Calculated properties

1. rhombohedral GaAlS3 [R3c]: DFT-PBEsol bulk modulus B_0 99 GPa
2. In3PSb2 [Imm2]: DFT-PBEsol bulk modulus B_0 49 GPa